DFT results

At the r²SCAN+rVV10 level, Ti-site Lu in 1T-TiS₂ (site fraction 1/9) shows a substitutional energy of -0.14 eV. At the PBEsol level, Pt substituting for Ir in RhIrB2O6 (space group R-3) (1 in 4) shows a net μ_spin per cell of 1 μB and a largest local spin magnetic moment μ_spin of 0.414 μB. According to HSE06, a (001) slab of Ta₃Al (space group Cmcm) (4.7 Å thick) has a density of states within about 0.2 eV of the Fermi energy of 0.879 states/eV per atom. At the HISS level, a sheet of Ga2SeS (space group P2/m) (1 layer) shows an average electron effective mass of 0.24 m₀.